Calculated properties

## (0001) hexagonal RhSn surface (P6/mmm, No. 191)
r2SCAN meta-GGA results
WF: 4.49 eV

## (10-1) monoclinic Ba5O6Y surface (C2/m, No. 12)
r2SCAN meta-GGA results
WF: 2.51 eV

## (150) orthorhombic C10Ca3Y2 surface (Immm, No. 71)
r2SCAN meta-GGA results
WF: 2.66 eV

## (10-11) rhombohedral N2W3 surface (R-3m, No. 166)
r2SCAN meta-GGA results
WF: 4.93 eV

## (510) monoclinic Os5ScZr4 surface (C2/m, No. 12)
r2SCAN meta-GGA results
WF: 4.34 eV

## (201) tetragonal BiSe2Sn surface (P4/mmm, No. 123)
r2SCAN+rVV10 results
WF: 4.35 eV

## (10-10) hexagonal Ca6LaPt3 surface (P6_3mc, No. 186)
r2SCAN meta-GGA results
WF: 2.80 eV

## OsIr3Al4 (Im-3m), (100) surface
DFT (PBEsol) results
WF: 4.29 eV